First-principles data

Task: estimate the DFT (PBEsol) result for ordered Sn$_{0.5}$Si$_{0.125}$Ge$_{0.375}$ [R3m, no. 160] (-1.5% strain applied along the [0001] axis).
Answer: mean atomic volume 28.0 A^3/atom

Task: estimate the MACE-MPA-0 (machine-learned potential) result for ZrRuOsAl [F-43m, no. 216].
Answer: mean atomic volume 15.8 A^3/atom